GaPO₄(011̄2) covered by Ir(111) by r2SCAN+rVV10 => film–substrate separation 2.09 Å